{"compound": "CuCdMnPtO₆", "space_group": "Pmmm, #47", "system": "temperature: 300", "method": "r2SCAN+rVV10", "remark": "without scattering by electrons or spins", "max. principal κL (300 K, BTE, r2SCAN) [W/m-K]": 21.76, "mean κ_lat at 300 K with no phonon–isotope scattering (r2SCAN phonon BTE) [W/m-K]": 15.23, "κph,a (300 K, r2SCAN BTE) [W/m-K]": 12.95, "b-axis κl at T = 300 K obtained by solving the BTE with the r²SCAN functional [W/m-K]": 21.76, "lattice thermal conductivity along the c axis at 300 K (BTE, r2SCAN) [W/m-K]": 10.19}